Calculated properties

[rev-vdW-DF2] Pt substituting for one Ti atom 0.6 Å beneath the Si/Ti-terminated (131) surface of C54 TiSi2, a < b < c setting (remark: this method missed its lab check on pure metals): substitutional formation energy E_form (Pt supplied by solid platinum, Ti removed to solid titanium) = 0.11 eV, segregation energy relative to the equivalent site 4.6 Å below the surface (negative if this site is favored) = -0.80 eV